RuZr3O (Cmcm, no. 63), dilute Si impurity
functional: r2SCAN meta-GGA
remark: it replaces Ru
solution enthalpy at the solid solubility limit: 0.67 eV
volume difference relative to the pure host: -0.7 Å³ per solute atom

Bi3O2S3 (I4/mmm, no. 139)
functional: r2SCAN+rVV10
energy above the ground-state hull: 31 meV atom⁻¹
atomization energy per atom: 3.66 eV atom⁻¹
ρ: 7.63 g/cm^3
formation energy with SOC: -0.691 eV atom⁻¹

thallium tetrathiophosphate (Pnma, no. 62), (011) surface plane, terminated by S over S, from the bulk band edges
functional: HSE06 hybrid DFT
VBM depth below vacuum: 5.8 eV

BeNa2SiO4 (P21/c, no. 14), Li_Be center
functional: HSE06 hybrid DFT
remark: further charges may be stable
(0/-) defect level above the top of the valence band: 0.98 eV
(0/-) defect level below the bottom of the conduction band: 5.55 eV